formula, symmetry, case, functional, computed band gap Eg [eV]
Mg₄Sn₃, Immm, at 0.5 gigapascals, HISS, 0.0
SrZrWO6, P312, -, SCAN, 4.0